Calculated properties

With DFT (r2SCAN), we obtain for a dilute In solute in Ta5NbC6 (space group C2/m) an E_sol(In_Nb) of 3.42 eV, a solution energy of In on the Nb site at saturation of 3.42 eV and a misfit volume of substitutional indium on the niobium sublattice of 3.9 Å3.